Task: estimate the WC result for YLaH6O6 [P-6] (remark: doubtful: it includes the strain energy of another functional's geometry).
Answer: mixing enthalpy with respect to P63/m LaH3O3 and P63/m YH3O3 11.62 meV per atom